According to r²SCAN, Cu4GeO4 (P42/n) has a K0 of 87 GPa.
According to r2SCAN+rVV10, PrPd2Sn4(311) (Cmcm, no. 63) has a surface energy of 1.10 J m-2.
At the r2SCAN+rVV10 level, PdSnSe2(101) (Pmn21, no. 31) shows a surface energy of 0.55 J m-2.
According to r²SCAN, L12 NbRu3(110) (Pm-3m, no. 221) has a surface energy of 2.71 J m-2.
At the Boltzmann equation in PBEsol level, Tl2Te3 (C2/c, no. 15) (temperature: 300) (remark: relaxed again to a volume 8% smaller than its try's) shows an average phonon linewidth-to-frequency ratio at room temperature from the Boltzmann transport equation with PBEsol of 12.50 %.
According to r²SCAN, La6IrO12 (R-3, no. 148) has a Λ at κ_cum/κL = 0.5 (r2SCAN phonon BTE, 300 K) of 37.6 nm, a r2SCAN BTE 4ph share of heat-carrying phonon scattering at room temperature of 4.8 % and a fraction of bulk lattice thermal conductivity retained at a grain size of 50 nm at room temperature (r2SCAN) of 57.5 %.
At the r2SCAN+U level, double perovskite La2MgZrO6 shows a four-phonon scattering fraction for heat-carrying modes at room temperature from the Boltzmann transport equation with r2SCAN+U of 5.7 %.
At the phonons at Γ and the response to a field (r2SCAN) level, chalcopyrite CuBSe2 shows an εs (AMSET input) of 9.9 and an effective polar-optical-phonon (POP) energy of 46 meV.
According to PBEsol, eta-Zr4Pd2O(111) has a surface energy of 1.91 J m-2.
According to r2SCAN+rVV10, YInSe3 (R3m) has a static εr of 12.2.
At the Eliashberg theory (on r2SCAN's linear response, with PBEsol's spin-orbit correction) level, ScHf6N8 (Fm-3m, no. 225) shows a Sommerfeld constant from r2SCAN with any spin-orbit coupling correction included of 6.60 mJ/(mol K²), a superconducting transition temperature from anisotropic Eliashberg theory in r2SCAN, including any correction for spin-orbit coupling of 1.2 K, an electron-phonon mass enhancement parameter λ of 0.41, a superconducting transition temperature from isotropic Eliashberg theory of 0.6 K, a r2SCAN London penetration depth λL in the clean limit, including any SOC correction of 43 nm and an intrinsic coherence length ξ0 (r²SCAN, SOC-corrected where applicable) of 1540 nm.
According to r²SCAN, YTa2Ru3 (P-3m1) has a rigidity modulus of 69 GPa and a Young's modulus of 185 GPa.